Compound & Symmetry & Case & Functional & Result \\
\hline
Sn$_{3}$Ge$_{8}$Si$_{3}$ & Cm, #8 & +1.5% uniaxial strain parallel to [001] & PBE & d$_{max}$ from Sn to its first coordination shell 2.813 Å; mean lateral strain ε$_{lat}$ -0.392 % \\
β-stannous fluoride & P2$_{1}$2$_{1}$2$_{1}$, #19 & +1% uniaxial strain parallel to [100] & rev-vdW-DF2 & d$_{max}$ from Sn to its first coordination shell 2.373 Å; mean lateral strain ε$_{lat}$ -0.238 % \\
Ba$_{4}$AlSn$_{3}$ & Pmm2, #25 & (001) biaxial strain, ε = +1.2% & PBE & d$_{max}$ from Sn to its first coordination shell 3.002 Å; perpendicular strain ε$_{⊥}$ along the (001) normal -0.855 % \\
SnGeO2 & Cmc21 & at 2 GPa & rev-vdW-DF2 & d$_{max}$ from Sn to its first coordination shell 2.439 Å; volumetric change -6.002 % \\